Crystal	Space group	Case	Functional	Remark	Equilibrium E_a for interstitial diffusion from the ground-state site, Zr-rich [eV]	Equilibrium E_a for interstitial diffusion from the ground-state site, B-rich [eV]
ZrB2	P6/mmm	dissolved Na, rich limits set by the pure elements or spontaneous vacancies, ignoring other compounds	optB86b-vdW on r2SCAN geometries	not checked against measurements; may not be converged with the cell's size; this route is in doubt	7.85	11.00